DFT results

When PdRh(0001) surface (P-3m1) (8.9 Å film) is calculated with DFT (r2SCAN), the vacuum work function is 5.09 eV. When Al-site Zn in Al2Cu5Ni (Fddd) (1 in 8) is calculated with DFT (r2SCAN), the unit-cell edge length a is 7.132 Å, the cell length b is 7.136 Å, the lattice parameter c is 14.89 Å, the mean distance between the dopant and its 12 nearest neighbours is 2.561 Å and the change in average atomic volume is -0.060 %. We ran hybrid DFT (HSE06) on vanadium-site Hf in L12 Rh3V (1 in 8) and found that its substitution energy is -1.61 eV. When a sheet of Mo4WS10 (Cm) (1 layer) is calculated with optB88-vdW, the electron band mass is 0.44 m_0. We ran SevenNet-l3i5 (machine-learned potential) on GaCu4Pt (P-3m1) and found that its V/N is 13.0 Å^3/atom. When a neutral Te vacancy (site 3 of 3) in a sheet of dibismuth tritelluride (30-atom cell) is calculated with DFT-PBEsol, the conduction band minimum below the vacuum level is 4.13 eV. We ran PBEsol+DMFT on a neutral Cr vacancy (site 2 of 3) in pseudo-hollandite Cr5TlS8 (28-atom cell) (remark: not the ground state) and found that its largest screened d-shell local moment in the paramagnetic phase is 3.034 Bohr magnetons and its highest instantaneous on-site magnetic moment of the d electrons is 3.273 Bohr magnetons. We ran DFT-PBEsol on AgCo7Ta4 (R-3m) and found that its mean density of states in a window of roughly ±0.4 eV centred on EF is 1.357 states/eV per atom, its degree of spin polarisation around EF is -4.41 % and its largest local spin magnetic moment μ_spin is 0.237 Bohr magnetons. We ran DFT (LDA) on Zr2PtGa2 (P4/mbm) (remark: doubtful: it includes the strain energy of another functional's geometry) and found that its E_f is -0.88 eV per atom. We ran DFT-PBEsol on Ge-site Si in Rh6CaGe3Sb (P-6m2) (1 in 9) and found that its mean density of states in a window of roughly ±0.4 eV centred on EF is 0.396 states/eV per atom. When a (101) film of Al5Cu2 (about 8 Å thick) is calculated with hybrid DFT (HSE06), the computed Eg is 0.00 eV. When a neutral O vacancy (site 2 of 6) in HfAl6SrO12 (C2) (40-atom cell, from the pure elements) is calculated with hybrid DFT (HSE06), the E_f is 6.31 eV. We ran DFT (r2SCAN) on Cr3C (Pnma) and found that its E_f is 0.09 eV per atom. When FeLaSrBaO6 (F-43m) is calculated with HLE16 (remark: not the ground state; doubtful), the electron band mass is 0.40 m_0. When MoV2O6 (P42/mnm) is calculated with PET-OMat-S (machine-learned potential) (remark: doubtful: it relaxed to a cell whose proportions differ from the given one's by over 8%), the lowest zone-center optical phonon frequency (negative if imaginary) is 137.3 cm-1. When TiMg(101) surface (P4/nmm) (16.4 Å film) is calculated with hybrid DFT (HSE06), the mean density of states in a window of roughly ±0.2 eV centred on EF is 0.369 states/eV per atom.